First-principles data

| compound | symmetry | system | theory | remark | result |
|---|---|---|---|---|---|
| Ca5Ir3S6O6 | P-62m, hexagonal | - | optB88-vdW | - | density of electronic states g(E) within roughly 0.4 eV on either side of the Fermi level 0.578 states/eV per atom; spin polarisation in the vicinity of the Fermi level -11.25 %; maximum local spin moment 0.571 Bohr magnetons |
| ZrTiCu intermetallic | P4/nmm, tetragonal | (100)-oriented surface, d_slab = 4.6 Å | HSE06 | - | electron work function 3.54 eV |
| TaSi6C7 | R3m, rhombohedral | Ge_C center (site 7 of 7), with 14.3% germanium | r2SCAN | - | density of electronic states g(E) within roughly 0.4 eV on either side of the Fermi level 0.184 states/eV per atom |
| MgZn3Hf4N8 (magnesium zinc hafnium nitride) | C2, monoclinic | - | PBEsol | doubtful: it relaxed to a cell whose proportions differ from the given one's by over 8% | calculated band gap 2.13 eV |
| Ir4PtAl5 intermetallic | P4/mmm, tetragonal | (110)-oriented surface, d_slab = 6.2 Å | HSE06 | doubtful: it includes the strain energy of another functional's geometry | E_surf 2.28 J/m^2 |
| MgFeF4 (magnesium iron fluoride) | C2/c, monoclinic | (001)-oriented surface, d_slab = 3.6 Å | BEEF-vdW | - | electron affinity 5.06 eV |
| ScNi5Ga7 intermetallic | Imm2, orthorhombic | Si_Ga center (next to 7 Ga, 6 Ni and 1 Sc), with 14.3% silicon | r2SCAN | - | lattice parameter a 4.988 Å; cell parameter along the b axis 8.430 Å; c 8.201 Å; ⟨dNN⟩ (dopant site, 14-fold coordination) 2.802 Å; relative change in volume per atom -1.303 % |
| CaCu3Si2Ge2O12 | C2/m, monoclinic | - | r2SCAN | - | average volume per atom 8.9 Å³/atom |